DFT results

[r2SCAN+SOC] Ga2NiBa (R-3m, no. 166): volume = 22.6 Å³/atom
[HSE06] In2CaTe3S (C2, no. 5): volume = 32.3 Å³/atom
[r²SCAN] Sn3K2Te5 (C2/m, no. 12): volume = 37.8 Å³/atom
[MACE-MPA-0 (machine-learned potential)] AlRu2La2 (C2/c, no. 15): volume = 22.2 Å³/atom
[HSE06] Ca2LaYIr2Zn2 (C2): volume = 24.1 Å³/atom
[PET-MAD-S 1.6 (machine-learned potential)] WMo5Nb (Pm, no. 6): volume = 16.1 Å³/atom
[SevenNet-l3i5 (machine-learned potential)] Co2Zr2Sc3 (C2/m, no. 12): volume = 19.7 Å³/atom
[N12] AlIn3AsSb3 (Cm, no. 8): volume = 31.5 Å³/atom